First-principles data

compound; case; method; remark; energy of the transition state relative to the gas-phase reactant [eV]
H2O* → OH* + H* step on an Ru(0001) slab with 1.9 chd per nm² already adsorbed; 1.59 nm² cell, chd: 1,3-cyclohexadiene; RPBE//rev-vdW-DF2; any barrier to entering the layer is left out; 0.67
N2H4* → 2 NH2* on Cp-precovered Mo(321) (2.4 Cp/nm²); simulation cell of 1.67 nm² in the surface plane; optB88-vdW//rev-vdW-DF2; "the same calculation in rev-vdW-DF2 missed its lab check on clean surfaces' barriers; the layer has a lower arrangement that the search missed; any barrier to entering the layer is left out"; -1.25